Calculated properties

formula, space group, system, functional, remark, vertical emission energy for radiative capture of an electron by the defect in charge state +3 [eV], vertical absorption energy for exciting a valence band electron to the defect at charge +3 [eV]
monoclinic IGZO (InGaZnO₄), #10, "(N_O–Sn_Ga) defect complex, ordered cation arrangement, O site bonded to 2 Ga and 2 Zn at 2.03 Å on average, net magnetization 1 μB (q = +3), 0 μB (q = +2)", DD-r2SCAN, one charge is never the lowest (negative U); the pair isn't bound at some charges; such values missed their lab check, 1.37, 2.71